Computed values

compound	space group	case	theory	remark	CBM depth below vacuum [eV]	lab value
Zr2Ru3Sb2	R3m	(01-15) surface plane, terminated by Sb over Ru, from the bulk band edges	HSE06	-	3.02	-
Cu6TaNbS8	P-4m2	(110) surface plane, terminated by half a plane of Cu over 4 S, from the bulk band edges	HSE06	-	2.59	-
urusovite (CuAlO(AsO4))	-	(100) surface plane, terminated by Cu over O, from the bulk band edges	r2SCAN	-	5.93	-
MgMnSe2	P-4m2	(001) surface plane, terminated by half a plane of Mg over Se, from the bulk band edges	HSE06	-	4.38	-
2H-BaMnO3	P6_3/mmc	(10-10) surface plane, terminated by Ba over O, from the bulk band edges	r²SCAN+U	-	1.73	-
Ge3Si13	P1	(1-23) surface, ending in Ge2Si6 over GeSi7, from the bulk band edges	HSE06	-	4.12	-
ordered Mg0.5Cd0.5Te	P-4m2	(001) surface plane, terminated by half a plane of Cd over Te, from the bulk band edges	r²SCAN+rVV10	-	3.72	-
CdSb2	Pna2_1	(010) surface plane, terminated by Sb over Cd, from the bulk band edges	HSE06	-	4.12	-
B1 PbTe	-	(100) surface plane, terminated by PbTe over PbTe, from the bulk band edges	r²SCAN+rVV10	-	3.80	PbTe (Fm-3m): electron affinity 4.7 eV
CaSc2O4	Pnma	(100) surface, ending in Ca over O, from the bulk band edges	HSE06	-	0.22	-
Er3CuSnS7	P63	(11-20) surface, ending in Er over Er and 3 S, from the bulk band edges	HSE06	4f levels left out	2.40	-
Sr2Sb2O2S3	C2/m	(010) surface plane, terminated by Sr2Sb2O2S3 over Sr2Sb2O2S3, from the bulk band edges	r2SCAN	-	2.64	-